Calculated properties

At the PET-OMat-S (machine-learned potential) level, Ti2Au2AlGa (P-4m2) shows a B<sub>0</sub> of 114 GPa.

According to MACE-MPA-0 (machine-learned potential), GaCo<sub>3</sub>Sc<sub>2</sub> (R-3m) has a B<sub>0</sub> of 124 GPa.